First-principles data

When SrGaSi (P-6m2) is calculated with r2SCAN, the TCR at 300 K is 0.34 % per K, the electrical resistivity at 77 K is 53 μΩ·cm, the 8 nm wire resistivity at 300 K along the best of three axes is 170 μΩ·cm, the current-weighted carrier mean free path ℓ (300 K) is 0.98 nm, the τ_Drude (300 K) is 1.3 fs and the electronic heat conductivity λe at 300 K by the Wiedemann–Franz–Lorenz law is 3.4 W/m-K. When holes in KNaNdTaO5 (P4/nmm) is calculated with HSE06, the Seebeck coefficient at 300 K and a carrier concentration of 1e+18 cm⁻³ is 596 μV/K, the Seebeck coefficient at 300 K and a carrier concentration of 1e+19 cm⁻³ is 398 μV/K, the Seebeck coefficient at 300 K and a carrier concentration of 1e+20 cm⁻³ is 200 μV/K and the Seebeck coefficient at 300 K and a carrier concentration of 1e+21 cm⁻³ is 42 μV/K. We ran r2SCAN on Sr3UZr2N6 (C2/m) and found that its rms vibrational amplitude of strontium along a single axis at T = 298 K is 0.069 Å, its rms vibrational amplitude of uranium along a single axis at T = 298 K is 0.051 Å, its rms vibrational amplitude of zirconium along a single axis at T = 298 K is 0.063 Å and its rms vibrational amplitude of nitrogen along a single axis at T = 298 K is 0.074 Å. We ran r2SCAN on Ca2YSbO6 (R-3) and found that its Froehlich coupling parameter of the electron polaron is 2.17, its electron polaron binding energy is 142 meV, its e⁻ polaron eff. mass is 0.70 m₀, its hole Fröhlich coupling constant is 4.94, its polaronic binding energy of a hole is 337 meV and its averaged LO-phonon energy ELO is 64 meV.